With HSE06 (partly with r2SCAN force constants) + T-matrix and Boltzmann transport, we obtain for Mg at the Ga position in beta-gallium oxide (C2/m) (Ga_oct site, charge state -1, n_def = 1 × 10²⁰ cm⁻³, scattering by free carriers not included, isotropic average) (remark: the same calculation in r2SCAN missed its lab check on dopants that give free carriers; the defect's scattering is probably a little low) a lattice thermal conductivity at 300 K (with only the defect's force-constant change) of 15.9 W/(m K).

Calculations on La at the C position in zinc-blende silicon carbide (q = +3, La relaxed off-site, no electron–phonon scattering, defect density 1e20 cm⁻³) with PBEsol (partly with r2SCAN force constants) + T-matrix and Boltzmann transport (remark: the same calculation in r2SCAN missed its lab check on dopants that give free carriers; may not be converged in the phonon mesh; from a small supercell, whose images affect the defect strongly) yield a lattice thermal conductivity at 300 K (with only the defect's mass change) of 170 W/(m K).

With HSE06 (partly with r2SCAN force constants) + T-matrix and Boltzmann transport, we obtain for Pt at the Mg position in rock-salt magnesium oxide (neutral defect with 2 unpaired electrons, concentration 1 × 10²⁰ cm⁻³) (remark: the same calculation in r2SCAN missed its lab check; leaves out scattering by the defect's spin or reorientation) a lattice thermal conductivity at 300 K (with only the defect's mass change) of 42.1 W/(m K) and a lattice thermal conductivity at 300 K (with only the defect's force-constant change) of 48.0 W/(m K).

With PBEsol (partly with r2SCAN force constants) + T-matrix and Boltzmann transport, we obtain for Zn at the Ga position in zinc-blende gallium arsenide (F-43m) (-1 charge state, excluding phonon scattering by free carriers) (remark: the same calculation in r2SCAN missed its lab check on dopants that give free carriers; the defect's scattering is probably a little low; the change in the bonds probably reaches beyond the atoms calculated) a lattice thermal conductivity at 300 K (1e17 defects/cm³) of 35.9 W/(m K), a lattice thermal conductivity at 300 K (1e18 defects/cm³) of 35.9 W/(m K), a lattice thermal conductivity at 300 K (1e19 defects/cm³) of 35.6 W/(m K), a lattice thermal conductivity at 300 K (1e20 defects/cm³) of 33.2 W/(m K) and a lattice thermal conductivity at 300 K (1e21 defects/cm³) of 23.7 W/(m K).

Calculations on P at the O position in alpha-alumina (R-3c) (direction-averaged, defect charge -1, carrier-phonon scattering not included) with r2SCAN + T-matrix and Boltzmann transport (remark: this method missed its lab check on dopants that give free carriers; the defect's scattering is probably a little low) yield a lattice thermal conductivity at 300 K (1e17 defects/cm³) of 39.5 W/(m K), a lattice thermal conductivity at 300 K (1e18 defects/cm³) of 39.3 W/(m K), a lattice thermal conductivity at 300 K (1e19 defects/cm³) of 37.8 W/(m K), a lattice thermal conductivity at 300 K (1e20 defects/cm³) of 29.1 W/(m K) and a lattice thermal conductivity at 300 K (1e21 defects/cm³) of 15.0 W/(m K).

Calculations on Fe at the B position in cubic boron nitride (neutral defect with 5 unpaired electrons, concentration 1 × 10²⁰ cm⁻³) with PBEsol (partly with r2SCAN force constants) + T-matrix and Boltzmann transport (remark: the same calculation in r2SCAN missed its lab check; leaves out scattering by the defect's spin or reorientation) yield a lattice thermal conductivity at 300 K (with only the defect's mass change) of 390 W/(m K) and a lattice thermal conductivity at 300 K (with only the defect's force-constant change) of 465 W/(m K).

With PBEsol (partly with r2SCAN force constants) + T-matrix and Boltzmann transport, we obtain for a Cu interstitial defect in c-boron phosphide (defects of charge +1 at 1 × 10²⁰ cm⁻³, no scattering by free electrons or holes) (remark: the same calculation in r2SCAN missed its lab check on dopants that give free carriers) a lattice thermal conductivity at 300 K (with only the defect's force-constant change, as if it had no mass) of 305 W/(m K).

Calculations on N at the O position in bixbyite indium oxide (Ia-3) (charge state +3, 2 unpaired electrons, off-center N, free-carrier scattering neglected) with HSE06 (partly with r2SCAN force constants) + T-matrix and Boltzmann transport (remark: the same calculation in r2SCAN missed its lab check on dopants that give free carriers; the defect's scattering is probably a little low; leaves out scattering by the defect's spin or reorientation; rough, as an atom is too loosely held to be harmonic) yield a lattice thermal conductivity at 300 K (1e17 defects/cm³) of 12.7 W/(m K), a lattice thermal conductivity at 300 K (1e18 defects/cm³) of 12.6 W/(m K), a lattice thermal conductivity at 300 K (1e19 defects/cm³) of 11.8 W/(m K) and a lattice thermal conductivity at 300 K (1e20 defects/cm³) of 8.27 W/(m K).

With r2SCAN + T-matrix and Boltzmann transport, we obtain for B at the In position in zinc-blende indium phosphide (with 1 × 10²⁰ cm⁻³ of charge-neutral defects) (remark: this method missed its lab check) a lattice thermal conductivity at 300 K (with only the defect's mass change) of 33.4 W/(m K) and a lattice thermal conductivity at 300 K (with only the defect's force-constant change) of 32.0 W/(m K).

Calculations on C at the Hf position in monoclinic hafnium oxide (P2₁/c) (q = 0, C displaced into an interstitial–vacancy-like geometry, isotropic average) with r2SCAN + T-matrix and Boltzmann transport (remark: this method missed its lab check; the host's anharmonic force constants fit less well than usual) yield a lattice thermal conductivity at 300 K (1e17 defects/cm³) of 13.0 W/(m K), a lattice thermal conductivity at 300 K (1e18 defects/cm³) of 13.0 W/(m K), a lattice thermal conductivity at 300 K (1e19 defects/cm³) of 12.4 W/(m K), a lattice thermal conductivity at 300 K (1e20 defects/cm³) of 9.42 W/(m K) and a lattice thermal conductivity at 300 K (1e21 defects/cm³) of 4.38 W/(m K).

With r2SCAN + T-matrix and Boltzmann transport, we obtain for P on Sb's site in AlSb (F-43m) (neutral) (remark: this method missed its lab check) a lattice thermal conductivity at 300 K (1e17 defects/cm³) of 62.6 W/(m K), a lattice thermal conductivity at 300 K (1e18 defects/cm³) of 61.2 W/(m K), a lattice thermal conductivity at 300 K (1e19 defects/cm³) of 52.1 W/(m K), a lattice thermal conductivity at 300 K (1e20 defects/cm³) of 30.9 W/(m K) and a lattice thermal conductivity at 300 K (1e21 defects/cm³) of 12.3 W/(m K).

Calculations on substitutional B in diamond-cubic germanium (Fd-3m) (-1 charge state, excluding phonon scattering by free carriers) with HSE06 (partly with r2SCAN force constants) + T-matrix and Boltzmann transport (remark: the same calculation in r2SCAN missed its lab check on dopants that give free carriers; from a small supercell, whose images affect the defect strongly) yield a lattice thermal conductivity at 300 K (1e17 defects/cm³) of 66.5 W/(m K), a lattice thermal conductivity at 300 K (1e18 defects/cm³) of 66.2 W/(m K), a lattice thermal conductivity at 300 K (1e19 defects/cm³) of 64.0 W/(m K), a lattice thermal conductivity at 300 K (1e20 defects/cm³) of 52.3 W/(m K) and a lattice thermal conductivity at 300 K (1e21 defects/cm³) of 28.8 W/(m K).